PET-OMAD-S (machine-learned potential) run on ordered KI0.25Cl1.75 [P1] finished: E_f = -1.30 eV atom⁻¹
PET-MAD-S 1.6+D3(BJ) (machine-learned potential) run on ordered Sc0.5In0.5N [R3m] finished: E_f = -1.03 eV atom⁻¹
PBEsol run on PbGeSi8 [R3m] finished: E_f = 0.15 eV atom⁻¹
LDA run on KAg2Cl3 [Immm] finished: E_f = -1.03 eV atom⁻¹